We ran PBE+D3(BJ) on a 2D form of Bi1 In1 Se3 [R3m] (1L nanosheet) (remark: doubtful) and found that its E_vac − E_CBM is 4.55 eV.